Computed values

NbReSe4 (space group P-6m2) by PBE+D3(BJ) → volume per atom 20.1 Å^3/atom